DFT results

beta-silicon nitride, C(Si)-O(N) complex, charge -2, spin 1/2, on the N site with 3 Si at a mean 1.74 Å, about C1 symmetry, nucleus: Si with 4 N at 1.72 to 1.74 Å, 2.51 Å from the atom with the most spin / r2SCAN on HSE06 geometries (remark: the isotropic part lacks core polarization) / Si-29 contact hyperfine constant: -10.5 MHz / b(²⁹Si) (A∥ = a + 2b): -0.99 MHz
zinc-blende SiGe, Va(Si) center, an ordered alloy, charge +1, spin 1/2, about C3v symmetry, nucleus: Si with 4 Ge at 2.40 to 2.41 Å, 6.11 Å from the atom with the most spin, mean of 3 alike / r2SCAN on HSE06 geometries (remark: sensitive to the k-mesh; the isotropic part lacks core polarization) / Si-29 contact hyperfine constant: -12.9 MHz / b(²⁹Si) (A∥ = a + 2b): -2.28 MHz
low quartz (silica), Ge(Si)-Oᵢ complex, charge +1, spin 1/2, about C1 symmetry, nucleus: Si with 4 O at 1.60 to 1.63 Å, 4.71 Å from the atom with the most spin / HSE (remark: the isotropic part lacks core polarization) / Si-29 contact hyperfine constant: -0.42 MHz / b(²⁹Si) (A∥ = a + 2b): -0.29 MHz
4H-SiC [P63mc], interstitial Ti, 4H polytype, charge +2, spin 1, about C3v symmetry, nucleus: Si with 4 C at 1.84 to 1.97 Å and 1 Ti at 2.52 Å, 2.52 Å from the atom with the most spin, mean of 3 alike / r2SCAN on HSE06 geometries (remark: the isotropic part lacks core polarization) / Si-29 contact hyperfine constant: 9.51 MHz / b(²⁹Si) (A∥ = a + 2b): 0.28 MHz